amorphous Y0.9B0.1O1.5 on 4H-SiC by r2SCAN with hybrid band edges (remark: a learned potential made the glass) -> valence-edge offset (barrier for holes) 2.483 eV